We ran ωB97M-V/SMD//B3LYP-D4 on the intermediate in the aqueous cleavage of the Si-Ge bond of SiH(GeH3)(OH)-GeH3 (a cluster model of SiGe) by acid hydrolysis with H3O⁺ (3 further explicit waters, etchant at 1 mol/L, direct path with no adduct; at this point: with the bond broken and a new group on the center) and found that its intrinsic atomic orbital partial charge on the central silicon atom is 1.25 e and its intrinsic atomic orbital (IAO) charge of the departing germanium is -0.30 e.
We ran PBE0-D3(BJ)/SMD//B3LYP-D4 on aqueous Ge–N bond cleavage by H2O2 (O–O bond intact) in the GeF3-NHGe(OH)3 cluster model of an oxidized germanium nitride surface (3 additional explicit H₂O, etchant at 1 mol L⁻¹, associative reaction path) (remark: this method missed its lab check) and found that its relative Gibbs energy of the pre-reactive complex (25 °C, separated reactants as zero) is 16.8 kJ mol⁻¹, its relative Gibbs energy of TS1 (Ge-O formation, 25 °C, separated reactants taken as zero) is 28.9 kJ mol⁻¹, its Gibbs energy change from the separated reactants to the first intermediate (adduct) at 25 °C is -1.4 kJ mol⁻¹, its second-intermediate free energy referenced to the free reactants (adduct, 25 °C) is -8.1 kJ mol⁻¹, its ΔG(TS3, 2 H transfers) vs. separated reactants at 25 °C is -0.9 kJ mol⁻¹ and its relative free energy ΔG of the adduct INT3 at 25 °C with the separated reactants as reference is -27.2 kJ mol⁻¹.
When Al at the W(001)/TiN(001) coincidence interface (1 solute per 0.80 nm², 8:9 surface unit cell match, twist angle 45°, TiN strain -0.2% and -0.2%) is calculated with PBEsol (remark: the same calculation in r2SCAN missed its lab check; an idealized interface, with no sites tried inside the TiN), the ΔW_sep per solute atom (Rice-Wang), solute on the W fracture surface, negative for embrittlement is -1.25 eV.
We ran r2SCAN with semicore states on an In atom (bonded to 5 O at 2.05 to 2.37 Å) (the lower in coupling of 2 such) in amorphous InGaO_x (In/Ga = 1/1) (pristine, quenched model 8) (remark: such values missed their lab check, which had only other elements; a learned potential made the glass) and found that its ¹¹⁵In quadrupole coupling C_Q (eQV_zz/h) is -282 MHz.
When the reaction Mo((CH3)3CN)2(N(CH3)2)2(g) + 2 SiH3CH3(g) → MoSi2(s) + 2 CH3C(CH2)CH3(g) + 2/3 CH2CCH2(g) + 2 CH3NCH2(g) + 20/3 H2(g) + N2(g) is calculated with ωB97M-V with measured sublimation enthalpies and rev-vdW-DF2's formation energy of the solid (remark: this method missed its lab check), the ΔH_298K for the reaction is 2.52 eV.
When a Zn atom (bonded to 4 O at 1.95 to 2.19 Å) in amorphous GaZnO_x (Ga/Zn = 2/1) (pristine, quenched model 8) is calculated with r2SCAN with semicore states (remark: such values missed their lab check; a learned potential made the glass), the nuclear quadrupole coupling constant C_Q of ⁶⁷Zn is 27.4 MHz.
We ran r2SCAN on As on N's site next to B on Ga's site in wurtzite GaN [P63mc] (charge +1, Cs symmetry, local vibrational mode: the 7th highest of 7, in a phonon gap) (remark: its lab check passed, but had no case like this) and found that its harmonic vibrational frequency shift on substituting ¹⁰B for the defect's ¹¹B is 3.8 cm⁻¹ and its harmonic ¹⁴N → ¹⁵N isotope shift for an N atom 1.58 Å from the defect B atom is -3.7 cm⁻¹.
We ran r2SCAN on an In atom (bonded to 5 O; to 6 O without the defect; 2.56 Å from the defect) at an O vacancy (charge +2; the missing O was bonded to 3 In and 1 Ga; nearest metals In at 1.9 Å, In at 2.2 Å, Ga at 2.4 Å, In at 2.6 Å and In at 3.3 Å) in amorphous InGaO_x (In/Ga = 3/1) (remark: not checked against measurements; a learned potential made the glass; without the cell's charged background, about 0.2 eV higher per unit of positive charge; with the core hole its sign may differ) and found that its In 1s binding energy shift without final-state effects, relative to the In average in the defect-free film is 0.56 eV and its initial-state chemical shift of the In 1s XPS binding energy from the same atom's defect-free value is 0.53 eV.
When a complex of substitutional Na on the Zn site and substitutional Cu on the Zn site in ZnO (zinc monoxide) (charge 0, spin 1, about Cs symmetry, nucleus: O with 1 Cu at 1.84 Å, 2 Zn at 1.97 Å and 1 Na at 2.25 Å, 1.84 Å from the atom with the most spin) is calculated with r2SCAN on HSE06 geometries, the net unpaired spin inside the atomic Voronoi polyhedron is 0.264 electrons.
We ran r2SCAN on HSE06 geometries on Mo on Ga's site in β-Ga2O3 [C2/m] (charge +1, spin 1, on the Ga site with 6 O at a mean 2.00 Å, about C1 symmetry, nucleus: Ga with 4 O at 1.82 to 1.87 Å, 3.4 Å from the atom with the most spin) (remark: the sign means little, as η is near 1) and found that its ⁶⁹Ga quadrupole coupling constant is -22.2 MHz.
When the gas-phase insertion ScCp2Cl + SiF2 → Sc(SiClF2)Cp2 is calculated with collision-limit rate theory on PBE0-D3(BJ)//ωB97X-D3(BJ) (remark: the same calculation in ωB97M-V missed its lab check on rates; no saddle was found, and the real rate may be far lower; may be far slower at low pressure; the bond is only partly broken in the product), the log10 of an upper bound on the high-pressure-limit rate coefficient in cm³ molecule⁻¹ s⁻¹ at 100 °C is -9.5, the log10 of an upper bound on the high-pressure-limit rate coefficient in cm³ molecule⁻¹ s⁻¹ at 200 °C is -9.5, the log10 of an upper bound on the high-pressure-limit rate coefficient in cm³ molecule⁻¹ s⁻¹ at 300 °C is -9.4 and the log10 of an upper bound on the high-pressure-limit rate coefficient in cm³ molecule⁻¹ s⁻¹ at 400 °C is -9.4.
When the Ru(CO)4* fragmentation step giving Ru(CO)3* + CO* on a RuAl(110) slab with an Al/Ru mixed termination is calculated with rev-vdW-DF2 (remark: this method missed its lab check; the barrier may be far too high, as the path may not begin at the reactant's lowest pose; it probably has a faster way to split; the saddle is mainly another motion than the bond's breaking; further bonds break past the saddle), the apparent activation barrier, referenced to the gas-phase reactant is -4.64 eV.